Computed values

DFT (r2SCAN) run on O₇Pb₄Rb₂ (P1̄) finished: κ_ph,a (300 K, r2SCAN BTE) = 3.00 W/(m K), κ_ph(300 K) parallel to b from the Peierls–Boltzmann equation at the r²SCAN level = 1.04 W/(m K), κ_L,c(300 K) from DFT (r2SCAN) + phonon BTE = 1.07 W/(m K), κ-weighted median phonon MFP (r2SCAN, BTE, 300 K) = 24.3 nm, lattice contribution to the thermal conductivity at 300 K (directional average, single isotope per element, r2SCAN + BTE) = 1.68 W/(m K), relative weight of four-phonon processes in the scattering of heat-conducting phonons at 300 K (r2SCAN Boltzmann transport) = 8.7 %